We ran HSE06 on CrAlSbO6 (P42nm, no. 102) and found that its maximum absolute local magnetic moment on Cr (atomic-sphere integration) is 1.73 μ_B. We ran r2SCAN on SnCd2SiP4 (I-4, no. 82) and found that its K_0 is 73 GPa. When FeBi2SbO8 (Cmmm, no. 65) is calculated with r²SCAN+U (remark: metallic, and in good metals electrons carry most of the heat), the Pugh's ratio B/G is 2.34, the speed of longitudinal sound waves is 5.82 km s⁻¹, the shear sound velocity is 3.03 km s⁻¹, the average sound velocity is 3.40 km s⁻¹, the Debye characteristic temperature is 428 K and the minimum phonon thermal conductivity is 1.2 W m⁻¹ K⁻¹. We ran r²SCAN+rVV10 on PaSc3K3S8 (R-3m, no. 166) and found that its zz component of the K electric-field-gradient tensor in its principal axis system is -2.13 ×10²¹ V/m², its K quadrupolar asymmetry parameter η_Q is 0.56, its K NQCC (absolute value) is 3.11 MHz, its highest NQR transition frequency for K is 1.63 MHz, its zz component of the Sc electric-field-gradient tensor in its principal axis system is 0.50 ×10²¹ V/m² and its Sc quadrupolar asymmetry parameter η_Q is 0.47.